DFT results

formula & space group & method & electronic density of states near the Fermi level (within about 0.4 eV) [states/eV per atom] \\
\hline
NbWSSe3 & Pmn21 & OFR2 & 0.426 \\
HfNb$_{5}$C$_{4}$ & P-1, triclinic & DFT-r2SCAN & 0.409 \\